Simulation summary

crystal  symmetry  case  theory  remark  result
TiSi$_{4}$C$_{5}$  I$\bar{4}$  ε$_{biax}$ = +1.2% in the (001) plane  r²SCAN  -  V/N 11 A^3/atom
MgCd$_{2}$Se$_{3}$  P3m1  -  WC  -  V/N 28 A^3/atom
RhAl$_{3}$  P6$_{3}$/mmc  -  r²SCAN  -  density of states within about 0.2 eV of the Fermi energy 0.170 states/eV per atom
Hf$_{3}$ZrTi$_{2}$Au$_{3}$Cu$_{3}$  Cmm2  +2.4% axial strain along [001] at fixed cross-section  PBEsol  without LO-TO splitting  highest Γ-point phonon frequency 243 cm⁻¹